Calculated properties

Task: estimate the r2SCAN+U result for cobalt dititanate (CoTi2O5) [Cmcm, #63].
Answer: magnitude of the Ti quadrupole coupling constant 10.8 MHz and Ti NQR frequency ν_NQR (highest line) 2.23 MHz

Task: estimate the r²SCAN result for Al2GeSe4 [Cccm].
Answer: magnitude of the Ge quadrupole coupling constant 8.24 MHz and Ge NQR frequency ν_NQR (highest line) 1.35 MHz